Computed values

| Crystal | Space group | Method | E_f [eV per atom] |
|---|---|---|---|
| Ru2TaTi | Fm-3m | PET-OMAD-S (machine-learned potential) | -0.54 |
| Bi3SbTe6 | R3m | DFT (LDA) | -0.20 |